{"formula": "m-ZrO2", "case": "vanadium at the Zr position, charge +2, spin 1/2, about C1 symmetry, nucleus: Zr with 7 O at 2.03 to 2.23 Å, 2.22 Å from the atom with the most spin", "xc": "r²SCAN on HSE06 geometries", "remark": "not checked against measurements; a lower, rearranged state exists", "⁹¹Zr nuclear quadrupole coupling constant (NQCC) [MHz]": -35.5}